Calculated properties

hexagonal ordered Mo₀.₅W₀.₅S₂ in #187 by rVV10 → Voigt–Reuss–Hill shear modulus 37.36 GPa, VRH-averaged elastic modulus E 92.47 GPa, elastic modulus C11 216.4 GPa, elastic modulus C12 54.11 GPa, elastic modulus C13 12.93 GPa
trigonal InGa₂Sb₃ in #156 by PET-OMat-S (machine-learned potential) → Voigt–Reuss–Hill shear modulus 22.44 GPa, VRH-averaged elastic modulus E 56.71 GPa, elastic modulus C11 71.30 GPa, elastic modulus C12 28.63 GPa, elastic modulus C13 18.10 GPa, elastic modulus C33 87.71 GPa
monoclinic LaBi₃O₈ in #8 by MACE-MPA-0 (machine-learned potential) → Voigt–Reuss–Hill shear modulus 35.90 GPa, VRH-averaged elastic modulus E 93.65 GPa, Poisson's ratio (Hill) 0.304, aggregate compressional wave velocity V_P 3.998 km s⁻¹, shear sound speed (polycrystalline) 2.119 km s⁻¹, Debye temperature from elastic wave velocities 283.0 K
trigonal CdHgSTe in #156 by PW91 (remark: doubtful) → Voigt–Reuss–Hill shear modulus 11.39 GPa, VRH-averaged elastic modulus E 31.54 GPa, elastic modulus C11 61.83 GPa, elastic modulus C12 40.94 GPa, elastic modulus C13 32.23 GPa, elastic modulus C33 73.90 GPa
monoclinic Ti₄NbN₅ in #12 by GFN1-xTB (tight binding) → Voigt–Reuss–Hill shear modulus 122.2 GPa, VRH-averaged elastic modulus E 313.0 GPa, Poisson's ratio (Hill) 0.281, aggregate compressional wave velocity V_P 7.637 km s⁻¹, shear sound speed (polycrystalline) 4.215 km s⁻¹, Debye temperature from elastic wave velocities 683.6 K
Cd2Zn2S3Se in P3m1 by Stillinger-Weber (force field) → Voigt–Reuss–Hill shear modulus 37.93 GPa, VRH-averaged elastic modulus E 97.12 GPa, elastic modulus C11 126.7 GPa, elastic modulus C12 46.63 GPa, elastic modulus C13 45.54 GPa, elastic modulus C33 134.4 GPa
trigonal Cu₂InGaO₄ in #164 by PBE+U → Voigt–Reuss–Hill shear modulus 39.20 GPa, VRH-averaged elastic modulus E 106.6 GPa, elastic modulus C11 171.3 GPa, elastic modulus C12 78.85 GPa, elastic modulus C13 85.53 GPa
Sc2InN3 in Immm by PBEsol → Voigt–Reuss–Hill shear modulus 127.5 GPa, VRH-averaged elastic modulus E 315.4 GPa, Poisson's ratio (Hill) 0.237, aggregate compressional wave velocity V_P 7.950 km s⁻¹, shear sound speed (polycrystalline) 4.667 km s⁻¹